First-principles data

SnCd2HgS4 in I-4 was studied in HSEsol (remark: doubtful: it includes the strain energy of another functional's geometry), where its mixing enthalpy with respect to I-42m SnHg3S4 and I-42m SnCd3S4 equals 1.683 meV/atom.